CuBe (space group Pm-3m), in tension along [111], other stresses relaxed
functional: r²SCAN
length of the most stretched Cu–Be bond at 0% tensile strain: 2.314 Å
length of the most stretched Cu–Be bond at 1% tensile strain: 2.337 Å
length of the most stretched Cu–Be bond at 2.5% tensile strain: 2.372 Å
length of the most stretched Cu–Be bond at 5% tensile strain: 2.430 Å
length of the most stretched Cu–Be bond at 7.5% tensile strain: 2.487 Å
length of the most stretched Cu–Be bond at 10% tensile strain: 2.545 Å